Calculated properties

Q: What does r2SCAN give for the Be_B–Si_B complex in cubic BAs (defect charge of 0) (remark: such values missed their lab check; one k-point can split like atoms by about 0.3 eV)?
A: The initial-state As 3d binding-energy shift from the perfect crystal (one atom 1.4 Å from the defect's centre) is -0.38 eV, the initial-state As 3d binding-energy shift from the perfect crystal (mean over 2 atoms 2.7 Å from the defect's centre) is -0.69 eV, the initial-state As 3d binding-energy shift from the perfect crystal (mean over 2 atoms 2.8 Å from the defect's centre) is 0.28 eV, the initial-state As 3d binding-energy shift from the perfect crystal (one atom 3.6 Å from the defect's centre) is -0.75 eV and the initial-state As 3d binding-energy shift from the perfect crystal (one atom 3.8 Å from the defect's centre) is 0.28 eV.